Calculated properties

[r2SCAN with a full core hole] amorphous In-Ga-Zn oxide (In:Ga:Zn = 1:2:1), O atom (neighbours In at 2.05 Å (which has 6 O), In at 2.10 Å (5 O), In at 2.19 Å (6 O), In at 2.28 Å (5 O)), defect-free, quenched sample 3, 1 eV broadening, energy scale calibrated to ZnO's measured peak (remark: such values missed their lab check; a learned potential made the glass): O K-edge onset energy (σ = 0.25 Mb) = 531.90 eV, intensity-weighted mean energy of the O K-edge absorption (528–548 eV) = 538.38 eV, O K-edge XAS peak position (1st of 3 peaks) = 533.5 eV, O K-edge photoabsorption peak location (no. 2 of 3) = 537.4 eV, position of the 3rd of 3 oxygen K-edge X-ray absorption peaks = 540.7 eV